dissociative attachment of a free electron to WSF<sub>3</sub> (gas phase, products WSF<sub>2</sub>⁻ and F) by r2SCAN-D4//ωB97X-D3(BJ) (remark: not checked against measurements) → thermochemical onset at 0 K 3.56 eV
amorphous HfO2, reaction Hf-O + HCl → Hf-Cl + H-O of one molecule with one Hf-O bond, lowest found in a search over such bonds by rev-vdW-DF2 on r2SCAN+rVV10 geometries (remark: the same calculation in r2SCAN+rVV10 missed its lab check on reaction energies; a learned potential made the glass; the search is unsure in glasses with a metal; the attacked bond doesn't fully break) → reaction energy ΔE referenced to the isolated molecule and the bare glass, negative if favorable -0.41 eV
otherwise hydrogen-covered silicon (001)-(2×1) surface, reaction SiH3Cl(g) → SiH3* + Cl* (dissociative adsorption) at the two atoms of one dimer (bare Ge and bare Ge), 2.36 nm² simulation cell by HSE06-D3(BJ)//r2SCAN+rVV10 (remark: r2SCAN+rVV10 missed its lab check on barriers) → E<sub>a</sub> from the adsorbed state 0.38 eV, ΔE<sub>TS</sub> with reactants at infinite separation as reference -0.14 eV, ΔE‡_rev 1.72 eV, effective energy barrier (largest climb from any state to any later state on the path) 0.38 eV
Al(CH<sub>3</sub>)<sub>2</sub>Cl* → Al(CH<sub>3</sub>)<sub>2</sub>* + Cl* on Al-terminated θ-CuAl<sub>2</sub>(001) with 21.9 Cu/nm² preadsorbed, periodic surface cell of 1.46 square nanometres by optB88-vdW//rev-vdW-DF2 (remark: this method puts whole depositions too far uphill; the surface itself rearranges; the layer rearranges into a lower form than its reference; an adsorbed state may be short-lived; it may split as it lands; the layer has a lower arrangement that the search missed; the layer is metastable) → reaction energy with each species adsorbed separately -0.08 eV
OH/H-terminated Si(100)-(2×1) (one of each per dimer, all OH on the same side of the dimer row), F atom (in F4S, which has no bond to the surface; bonded to S; accepting an H bond from O; one of 2 alike) of reacted SF6 (split into F4S (with no bond to the surface) and 2 × F (on Si)), 0.85 nm⁻² coverage by HSE06 ΔSCF on r2SCAN+rVV10 geometries (remark: not checked against measurements; other products may be lower) → F 1s core-level shift (CLS) from the line of F bound to S in gas-phase SF<sub>6</sub> -5.07 eV
monoclinic HfO2(010) between Pt(111) electrodes, O atom (bonded to 3 Hf at 2.04 to 2.08 Å; 3.8 Å into the monoclinic HfO2(010) from the electrode's outer plane) in a stack by PBEsol ΔSCF on r2SCAN geometries (remark: atoms' shifts narrowly missed their lab check; one small model of the interface; the oxide's binding energies are probably too high) → O 1s binding energy relative to the Fermi level, calibrated to one measured line 530.09 eV
gaseous PH2Me, name: methylphosphine by r2SCAN-D4//ωB97X-D3(BJ) (remark: not checked against measurements) → adiabatic ionization potential 8.74 eV
the reaction TaNCl3* → TaNCl2* + Cl* on N-terminated ε-TaN(10-11) by rev-vdW-DF2 (remark: this method puts whole depositions too far uphill) → reaction energy with each species adsorbed separately -0.69 eV
amorphous SiCN:H dielectric whose H atomic fraction is 39% (represented by Si<sub>36</sub>N<sub>22</sub>C<sub>28</sub>H<sub>54</sub>), reaction Si-H + H2S → Si-SH + H2 of one molecule with one Si-H bond, at one 1.5 Å bond picked for a low product, with the attacked Si bonded to 1 H, 1 N and 2 C, and the leaving H to 1 Si by r2SCAN on r2SCAN+rVV10 geometries (remark: barely checked against measurements; the glass is a bond-switching model; probably about 0.2 eV too low, to judge by coupled cluster on molecules) → energy of the transition state with respect to the separated reactants (free molecule and glass) 2.04 eV, activation barrier ΔE‡ referenced to the molecule's most stable precursor state at the bond 2.22 eV
ZnInGaO<sub>4</sub> (R3m), Mg-on-In substitution (MgIn), single-mode RTA at T = 300 K, ordered approximant, net defect charge +1 e, 1×10²⁶ defects/m³, e-ph scattering omitted by PBEsol (partly with r2SCAN force constants) + T-matrix and Boltzmann transport (remark: the same calculation in r2SCAN missed its lab check on dopants that give free carriers; the defect's scattering is probably a little low; the real, disordered material conducts heat much less well) → cut-off frequency below which phonon modes account for 50% of the lattice heat conduction 1.3 THz, phonon mean free path at 50% cumulative thermal conductivity 210 nm
monoclinic (P21/c) HfO<sub>2</sub> where La occupies 12.5% of the cation sites and F occupies 6.25% of the anion sites, stress-free, Hf<sub>28</sub>La<sub>4</sub>O<sub>60</sub>F<sub>4</sub> SQS supercell, one configuration by r2SCAN meta-GGA (remark: not checked against measurements) → theoretical bandgap (counting any defect levels) 4.81 eV
an isolated pair of neutral B and Cr atoms, lowest electronic state found, relative to the separate atoms by scalar-relativistic r2SCAN (remark: not checked against measurements) → energy relative to the separated atoms at R = 0.35 Å 743.0 eV, energy relative to the separated atoms at R = 0.4 Å 532.1 eV, energy relative to the separated atoms at R = 0.45 Å 393.3 eV, energy relative to the separated atoms at R = 0.5 Å 295.9 eV, energy relative to the separated atoms at R = 0.6 Å 167.6 eV, energy relative to the separated atoms at R = 0.7 Å 93.49 eV
Ni2Al3 (P-3m1), H migration by the interstitial mechanism, no tunneling, in the fastest direction, nearly isotropic by r2SCAN + harmonic transition-state theory (remark: not checked against measurements) → log10 diffusivity (m²/s, T = 100 °C) -14.4, log10 diffusivity (m²/s, T = 400 °C) -10.6, log10 diffusivity (m²/s, T = 800 °C) -8.9, activation energy for diffusion from the Arrhenius slope at 400 °C 0.64 eV, log10 D<sub>0</sub> (D<sub>0</sub> in m²/s, T = 400 °C) -5.9
HI on Ni/Si-terminated NiSi(111) by r2SCAN+rVV10//rev-vdW-DF2 (remark: the same calculation in rev-vdW-DF2 missed its lab check; some starts fell apart, so it may be short-lived) → chemisorption or physisorption energy (negative if bound) -0.41 eV
reaction 11/2 [Al(N(CH3)2)3]2(g) + RuF5(g) → RuAl6(s) + 5 Al(N(CH3)2)2F(g) + 23/2 HN(CH3)2(g) + 23/2 CH3NCH2(g) by ωB97M(2) with measured sublimation enthalpies and rev-vdW-DF2's formation energy of the solid (remark: the same calculation in ωB97M-V missed its lab check) → enthalpy of reaction at 298 K 16.61 eV
bixbyite In<sub>2</sub>O<sub>3</sub> (Ia-3), P-on-O substitution (PO), overall spin moment 1 μB when the defect charge is +4, 0 μB when it is +3 by HISS (remark: it has rearranged away from the named sites; one charge is never the lowest (negative U); one vibration describes it poorly; such barriers missed their lab check, and real ones can be far lower) → E<sub>b</sub> (Marcus), electron capture, q = +4 0.05 eV
LuGe<sub>2</sub> (Cmcm), (011) single crystal, in-plane transport perpendicular to [100], fully diffuse surface scattering (p = 0) by r2SCAN + a Boltzmann size-effect model (remark: not checked against measurements; its bulk resistivity comes from a calculation that missed its lab check) → line resistivity at 295 K (5 nm CD, aspect ratio 1) 95.8 micro-ohm cm, line resistivity at 295 K (10 nm CD, aspect ratio 1) 69.0 micro-ohm cm, line resistivity at 295 K (20 nm CD, aspect ratio 1) 56.0 micro-ohm cm
AlCp adsorbed on Al-terminated Al3Ta(110) by detailed balance with unit sticking on optB88-vdW//rev-vdW-DF2 (remark: the same calculation in rev-vdW-DF2 missed its lab check on binding energies) → log₁₀ of the desorption rate coefficient in s⁻¹ at 200 °C 2.5, log₁₀ of the desorption rate coefficient in s⁻¹ at 300 °C 4.9, log₁₀ of the desorption rate coefficient in s⁻¹ at 400 °C 6.5
AlN(10-10) with 1 ML NH<sub>2</sub> atop surface Al and 1 ML H atop surface N (one per site), band of the wag of NH2 bonded to Al and Hf (mixed with the twist of NH2 bonded to Al and Hf; 2 modes per cell) at the reacting site after the step N-H* + Hf(NEtMe)4 → N-Hf(NEtMe)3* + HNEtMe, slab model with a cell area of 0.9 nm² by DFT (PBEsol) (remark: not checked against measurements; the product may have lower forms; rough, from few k-points) → per-cell infrared absorption intensity summed over x and y in the surface plane 520 km/mol
NH<sub>2</sub>- and NH-covered beta-phase Si<sub>3</sub>N<sub>4</sub>(0001) (6.0 and 6.0 per nm², respectively), N atom (in C4H12NSi; bonded to 2 C and Si) of the adsorbed product of the step N-H* + SiH2(NEt2)2 → N-SiH2(NEt2)* + HNEt2, 0.67 nm⁻² coverage by r2SCAN+rVV10 (remark: the product may have lower forms) → r(N-C) 1.46 Å, r(N-Si) 1.73 Å, z coordinate relative to the highest non-hydrogen atom of the slab without adsorbate 2.3 Å
the aqueous cleavage of the Si-N bond of Si(NHSiH3)2F-NHSiH3 (a cluster model of silicon nitride) by F⁻ with NH4⁺, 3 further explicit waters, etchant at 1 mol/L, its parts already together, associative path by r2SCAN-D4/SMD//B3LYP-D4 (remark: this method missed its lab check) → ΔG<sub>PC</sub> relative to isolated reactants (T = 25 °C) -28.9 kJ mol⁻¹
reaction Pt(CH3)2(Cp)* → Pt(CH3)(Cp)* + CH3* on Si-terminated PtSi(011) (axes b < a < c) by harmonic transition-state theory on rev-vdW-DF2 (remark: this method missed its lab check on barriers; the surface itself rearranges; the barrier may be far too high, as the path may not begin at the reactant's lowest pose) → 300 °C reverse rate constant per site at unit coverages, log10(k/s⁻¹) -3.3
4H-SiC, B-F pair (B<sub>C</sub>–F<sub>i</sub>), 4H polytype, charge 0, on the C site with 4 Si at 1.89 Å, atom: F with 1 B at 1.48 Å and 1 Si at 1.63 Å, part of the defect by PBEsol ΔSCF on r2SCAN geometries (remark: such values missed their lab check, which had only other elements) → F 1s XPS chemical shift vs. F on the C site (q = +1) -0.16 eV
Ru2Si (Pnma), interstitial Ru by DFT (PBEsol) (remark: not checked against measurements; its lowest form is Ru on Si's site plus Si interstitial) → effective energy of formation of the defect at 300 °C, stoichiometric crystal 3.64 eV, complex binding energy (positive = bound) for Ru on Si's site and Si interstitial 0.53 eV
CH<sub>3</sub>C(CH<sub>2</sub>)(CH<sub>3</sub>)NH<sub>2</sub>* dissociation to CH<sub>3</sub>C(CH)(CH<sub>3</sub>)NH<sub>2</sub>* + H* at the (111) surface of nickel by harmonic transition-state theory on rev-vdW-DF2 (remark: this method missed its lab check on barriers) → log10(k<sub>f</sub>/s⁻¹) at 200 °C 10.1, log10(k<sub>f</sub>/s⁻¹) at 300 °C 10.6, log10(k<sub>f</sub>/s⁻¹) at 400 °C 11.0, 300 °C reverse rate constant per site at unit coverages, log10(k/s⁻¹) 7.2
gas-phase silylation Rh(EtCp)(chd) + SiH4 → Rh(SiH3)(chd) + EtCpH, EtCpH: 1-ethylcyclopentadiene, chd: 1,3-cyclohexadiene by PBE0-D3(BJ)//ωB97X-D3(BJ) (remark: not checked against measurements; part of the path wasn't followed, so the barrier may be higher) → enthalpy of the singlet transition state for step 1 of 2 relative to the separated reactants at 298 K 116.6 kJ mol⁻¹
interstitial Cl in a non-crystalline In-Ga-Zn mixed oxide (In:Ga:Zn = 5:1:6 by moles of metal), at a site where it rests at charge -1 as a chloride ion, with Cl bonded to Ga at 2.56 Å, Zn at 2.61 Å, Zn at 2.75 Å, In at 2.87 Å, In at 2.97 Å, Fermi level at the conduction band minimum, against ½Cl2 by HSE06 hybrid DFT (remark: a learned potential made the glass; not checked against measurements; one site in one model) → E<sub>form</sub>, charge state -1 -0.59 eV
a shorted capacitor of wurtzite GaN (0001) between RuAl(110) electrodes, 8 cation planes thick, CsCl-type RuAl strained to fit the film, abrupt single-domain model, at the interface that the polarization points toward by r2SCAN+rVV10 (remark: not checked against measurements; the electrode is strained by up to 7.6%; the film reconstructed here) → interfacial Ga–Ru contact density (Ga in the film, Ru in the electrode) 20.5 per nm², shortest Ga(film)–Ru(electrode) distance 2.64 Å, average Ga(film)–Ru(electrode) bond length 2.86 Å, interfacial Ga–Al contact density (Ga in the film, Al in the electrode) 9.1 per nm², shortest Ga(film)–Al(electrode) distance 2.70 Å, average Ga(film)–Al(electrode) bond length 2.76 Å
NH<sub>3</sub> adlayer on the Si-terminated C49-TiSi<sub>2</sub>(021) surface (a < c < b), periodic surface cell of 1.36 square nanometres by r2SCAN+rVV10//rev-vdW-DF2 (remark: not checked against measurements) → average adsorption energy per adsorbate at a coverage of 0.7 nm⁻² (negative if bound) -0.81 eV, average adsorption energy per adsorbate at a coverage of 3.7 nm⁻² (negative if bound) -0.58 eV, average adsorption energy per adsorbate at a coverage of 5.9 nm⁻² (negative if bound) -0.35 eV
gaseous HfS2, name: hafnium disulfide by PBE0-D3(BJ)//ωB97X-D3(BJ) (remark: not checked against measurements) → IP_vert 8.41 eV, adiabatic ionization potential 8.08 eV, vertical EA 2.43 eV, adiabatic electron affinity EA_ad 2.49 eV, vertical detachment energy of the anion 2.68 eV
Si<sub>2</sub>N<sub>2</sub>O (Cmc2<sub>1</sub>), P-H pair (P<sub>Si</sub>–H<sub>i</sub>), charge -1, spin 1/2, about C1 symmetry, nucleus: P with 1 O at 1.63 Å and 1 N at 1.76 Å, part of the defect and with the most spin by PBEsol on HSE06 geometries (remark: this charge is never the stable one) → integrated spin magnetization in the atom's Voronoi volume 0.634 electrons
gas-phase reaction MoOF4 + Si(OH)(CH3)(OSiH3)2 → MoO(OSi(CH3)(OSiH3)2)F3 + HF, second reactant: a molecular model of a silanol beside a methyl; surface modeled: a low-k organosilicate by ωB97X-D3(BJ) → length of the newly formed H–F bond in the second product 0.93 Å, Mayer bond index for the H-F bond formed in the second product 0.97